Na4Fe7O12 in C2 | r2SCAN+U | total magnetic moment per atom 1.13 μB/atom
SiAs in P6₃/mmc | DFT (r2SCAN) | total magnetic moment per atom 0.00 μB/atom
Tl₃ScF₆ in P2₁/c | PBE0 | total magnetic moment per atom 0.00 μB/atom
Ba₃Ti₂Tc₂O₁₁ in Cmm2 | DFT (r2SCAN) | total magnetic moment per atom 0.00 μB/atom
Nb₄SiTe₄ in I4/mmm | r2SCAN+rVV10 | total magnetic moment per atom 0.00 μB/atom
PbNi₃O₆ in R3 | r2SCAN+U | total magnetic moment per atom 0.00 μB/atom
2H-TaS₂ in P6₃/mmc | r2SCAN+rVV10 | total magnetic moment per atom 0.00 μB/atom
Na₁₁Bi₄ in Pm | DFT (r2SCAN) | total magnetic moment per atom 0.02 μB/atom